{"formula": "Al2SiTe", "sg": "I-42d", "xc": "LDA", "minimum optical phonon frequency ω_min at the Γ point (imaginary modes negative) [cm^-1]": 70.13}